Simulation summary

## Re3B (space group Cmcm), pressurized to 9 GPa
PBE results
density of states within about 0.2 eV of the Fermi level: 0.544 states/eV per atom

## WNbS3Se (space group P3m1), -1.2% equibiaxial strain in (0001)
rev-vdW-DF2 results
remark: doubtful: the average over energy may be far from the value at the Fermi level itself, and can even change the other way
density of states within about 0.2 eV of the Fermi level: 0.445 states/eV per atom

## AlNb6As (space group Pm-3)
PBE results
density of states within about 0.2 eV of the Fermi level: 1.191 states/eV per atom

## VZr2HfN4 (space group Pmm2), +2.4% strain applied along the [010] axis
PBE results
density of states within about 0.2 eV of the Fermi level: 0.426 states/eV per atom
spin polarisation near the Fermi level: 14.93 %
largest spin moment on one atom: 1.458 μB
energy relative to the unstrained cell: 9.269 meV/atom
uniaxial stress, positive in tension: 10.71 GPa

## CoRu7 (space group P4/mmm)
LDA results
density of states within about 0.2 eV of the Fermi level: 1.118 states/eV per atom

## Cu2SrO3 (space group Cmmm), -3% equibiaxial strain in (001)
RPBE results
density of states within about 0.2 eV of the Fermi level: 0.317 states/eV per atom
energy relative to the unstrained cell: 29.10 meV/atom
mean in-plane stress, positive in tension: -11.35 GPa

## Ge3C (space group P3m1), +2.25% shear, axes [11-20] and [1-100]
PBE results
density of states within about 0.2 eV of the Fermi level: 0.141 states/eV per atom
energy relative to the unstrained cell: 1.236 meV/atom
shear stress: 1.036 GPa

## CoRu3 (space group Cmmm)
PBE results
density of states within about 0.2 eV of the Fermi level: 1.413 states/eV per atom
mean Fermi velocity: 3.779 10⁵ m/s
spin polarisation near the Fermi level: -7.76 %
largest spin moment on one atom: 1.701 μB

## PdCo3Si4 (space group R3)
LAK results
density of states within about 0.2 eV of the Fermi level: 0.426 states/eV per atom

## V2NbTiN4 (space group P3m1), biaxially strained by -4.5% in the (0001) plane, cell otherwise fixed
PBE results
density of states within about 0.2 eV of the Fermi level: 0.465 states/eV per atom
energy relative to the unstrained cell: 96.65 meV/atom
mean in-plane stress, positive in tension: -34.99 GPa

## WO2 (space group P4_2/mnm), lattice fixed to that of CrO2
LDA results
density of states within about 0.2 eV of the Fermi level: 0.558 states/eV per atom

## Ni3Ru3ZrSc (space group P-4m2), pressurized to 2.5 GPa
LDA results
density of states within about 0.2 eV of the Fermi level: 0.969 states/eV per atom

## NiAl (space group Pnma)
PBEsol results
density of states within about 0.2 eV of the Fermi level: 0.384 states/eV per atom

## VSe2, 2D sheet
r2SCAN results
remark: doubtful
density of states within about 0.2 eV of the Fermi level: 0.379 states/eV per atom
largest spin moment on one atom: 1.055 μB

## ordered CuCl0.75Br0.25 (space group P4/mmm)
PW91 results
remark: doubtful
density of states within about 0.2 eV of the Fermi level: 0.021 states/eV per atom

## BiVO3 (space group P4mm), on the lattice of BiNiO3
LDA results
density of states within about 0.2 eV of the Fermi level: 0.717 states/eV per atom
spin polarisation near the Fermi level: 85.39 %
largest spin moment on one atom: 1.762 μB

## SnCuO2, sheet
PBE+SOC results
remark: doubtful
density of states within about 0.2 eV of the Fermi level: 0.279 states/eV per atom

## In2NP (space group P-6m2)
LDA results
remark: doubtful
density of states within about 0.2 eV of the Fermi level: 0.163 states/eV per atom

## SnInAg6 (space group P4/mmm), -1% strain applied along the [001] axis
PBEsol results
density of states within about 0.2 eV of the Fermi level: 0.304 states/eV per atom
energy relative to the unstrained cell: 0.218 meV/atom
uniaxial stress, positive in tension: -0.432 GPa

## SrSbP (space group P4/nmm), +0.8% biaxial strain in the (001) plane
LAK results
remark: doubtful: the k-mesh, or the interpolation on it, may be too coarse
density of states within about 0.2 eV of the Fermi level: 0.103 states/eV per atom

## ordered W0.5Mo0.5 (space group Ama2), -0.8% equibiaxial strain in (010)
r2SCAN results
density of states within about 0.2 eV of the Fermi level: 0.367 states/eV per atom
energy relative to the unstrained cell: 3.265 meV/atom
mean in-plane stress, positive in tension: -3.941 GPa

## Al3CuRu4Nb2 (space group Amm2), +1.6% equibiaxial strain in (010)
PBE results
density of states within about 0.2 eV of the Fermi level: 0.518 states/eV per atom

## CoRh (space group R-3m), pressurized to 12 GPa
PBEsol results
density of states within about 0.2 eV of the Fermi level: 1.531 states/eV per atom
mean Fermi velocity: 3.680 10⁵ m/s
spin polarisation near the Fermi level: -4.39 %
largest spin moment on one atom: 1.527 μB

## GaV3Ta3Ge (space group R3), +0.75% equibiaxial strain in (10-10)
PBEsol results
density of states within about 0.2 eV of the Fermi level: 1.520 states/eV per atom
energy relative to the unstrained cell: 0.627 meV/atom
mean in-plane stress, positive in tension: 0.981 GPa